Simulation summary

Within the study of a defect (r2SCAN+rVV10, against HSE06's band edges), interstitial H in Bi4GeSe7 (space group P-3m1) is found to have a mid-gap defect formation energy in the most favourable chemical-potential limit of 1.22 eV.